WC run on cubic perovskite BaNbO3 finished: density of states within about 0.4 eV of the Fermi level = 0.253 states/eV per atom
HSE06 run on 15R-SiC [R3m], -1.6% uniaxial strain along [11-20] finished: mean transverse strain = 0.229 %
PET-MAD-S 1.6 (machine-learned potential) run on Ag2ZnSiSe4 [I-4] finished: volume = 24.1 Å³ per atom
PBEsol+D3 run on trigonal AlSiCN [P3m1] finished: calculated band gap = 3.23 eV
HSE06 run on tetragonal ZnIn2 [I4/mcm] (remark: without LO-TO splitting) finished: top optical phonon = 160 cm⁻¹
r2SCAN+D3(BJ) run on trigonal Ta2Ti3VC3 [P3m1] finished: energy of formation = -0.69 eV per atom
HSE06 run on orthorhombic cadmium stannate, strained +1.2% in shear between [001] and [010] finished: calculated smallest direct gap = 2.115 eV, energy relative to the unstrained cell = 0.321 meV/atom, shear stress = 0.675 GPa
HSE06 run on EuLaZn3In [P3m1] finished: energy of formation = -0.40 eV per atom
r2SCAN run on cubic ScAgZnAl [F-43m], with the lattice vectors of ScCuZnAl (remark: without LO-TO splitting) finished: top optical phonon = 292 cm⁻¹
HSE06 run on cubic Ba2AuAs [Fm-3m] finished: lowest optical phonon at the zone centre (negative if imaginary) = 55.69 cm⁻¹
AM05 run on monoclinic ZrAu2CuZn2 [C2/m] finished: density of states within about 0.4 eV of the Fermi level = 0.509 states/eV per atom
PET-OMat-S (machine-learned potential) run on trigonal ordered Ba0.5Ca0.5ZnGa [P-3m1] finished: volume = 25.0 Å³ per atom
SevenNet-0 (machine-learned potential) run on tetragonal Pb2InO3F [P4/nmm] finished: volume = 16.8 Å³ per atom
r2SCAN run on RhPTe [P213] finished: hole mass (harmonic mean over directions) = 0.294 m_e, shear modulus (Hill average) = 94.68 GPa, Young's modulus (Hill average) = 232.2 GPa, elastic constant C11 = 308.5 GPa, elastic constant C12 = 58.06 GPa
r2SCAN run on hexagonal Nb2WAlC2 [P6_3mc] finished: density of states within about 0.4 eV of the Fermi level = 0.382 states/eV per atom
HISS+SOC run on tetragonal TiPtCuZn [I-4m2] finished: calculated band gap = 0.00 eV
DD-r2SCANH run on orthorhombic ordered Ba0.25Ca0.75O [Cmmm] finished: calculated band gap = 5.34 eV
MACE-MPA-0 (machine-learned potential) run on Ti4ZrC4 [I4/m] finished: lowest optical phonon at the zone centre (negative if imaginary) = 155.2 cm⁻¹
SevenNet-0+D3(BJ) (machine-learned potential) run on rhombohedral ordered Mg0.2Cd0.4Zn0.4O [R3m] finished: energy of formation = -1.51 eV per atom
r2SCAN run on cubic Cs3TeO4F [P-43m], +1.5% (111) biaxial strain finished: lowest optical phonon at the zone centre (negative if imaginary) = 27.50 cm⁻¹, mean electronic relative permittivity = 2.432, long-wavelength refractive index (mean over directions) = 1.560, birefringence (extraordinary less ordinary index) = 0.001
MACE-MPA-0 (machine-learned potential) run on cubic MnCo3 [Pm-3m] (remark: without LO-TO splitting) finished: top optical phonon = 212 cm⁻¹
HSE06 run on Y2PtGe [Amm2] (remark: without LO-TO splitting) finished: top optical phonon = 196 cm⁻¹
vdW-DF2 run on hexagonal CaPtAs [P-6m2], with the lattice vectors of LaPtAs finished: density of states within about 0.2 eV of the Fermi level = 0.549 states/eV per atom, mean Fermi velocity = 4.938 10⁵ m/s, Drude plasma energy (mean over directions) = 4.128 eV, Drude plasma energy (in the basal plane) = 4.485 eV, Drude plasma energy (along c) = 3.301 eV, resistivity times mean free path, ρλ (mean over directions) = 16.72 10⁻¹⁶ Ω m²
HSE06 run on tetragonal Ni2Au [I4/mmm] (remark: doubtful: it relaxed to a cell whose proportions differ from the given one's by over 8%) finished: lowest optical phonon at the zone centre (negative if imaginary) = 137.7 cm⁻¹